[rev-vdW-DF2] Ir(cod)Cp adsorbed on Ir(211), cod: 1,5-cyclooctadiene (remark: this method missed its lab check on binding energies): harmonic free energy of adsorption at 10 Pa (200 °C) = -0.76 eV, harmonic free energy of adsorption at 10 Pa (300 °C) = -0.47 eV, harmonic free energy of adsorption at 10 Pa (400 °C) = -0.18 eV
[r2SCAN+rVV10//rev-vdW-DF2] Ru(Me-amd)2(CO)2 adsorbed on Ru/Si-terminated CsCl-type RuSi(110), Me-amd: N,N'-dimethylacetamidinate (remark: the same calculation in rev-vdW-DF2 missed its lab check on binding energies): harmonic free energy of adsorption at 10 Pa (200 °C) = 0.36 eV, harmonic free energy of adsorption at 10 Pa (300 °C) = 0.69 eV, harmonic free energy of adsorption at 10 Pa (400 °C) = 1.01 eV
[optB88-vdW//rev-vdW-DF2] SiCl3F adsorbed on Si-terminated C49-TiSi2(021) (axes a < c < b) (remark: the same calculation in rev-vdW-DF2 missed its lab check on binding energies): harmonic free energy of adsorption at 10 Pa (200 °C) = 0.76 eV, harmonic free energy of adsorption at 10 Pa (300 °C) = 1.00 eV, harmonic free energy of adsorption at 10 Pa (400 °C) = 1.23 eV
[RPBE//rev-vdW-DF2] I2 adspecies on the Si termination of NbSi2(10-12) (remark: the same calculation in rev-vdW-DF2 missed its lab check on binding energies; some starts fell apart, so it may be short-lived): harmonic free energy of adsorption at 10 Pa (200 °C) = 0.86 eV, harmonic free energy of adsorption at 10 Pa (300 °C) = 1.08 eV, harmonic free energy of adsorption at 10 Pa (400 °C) = 1.31 eV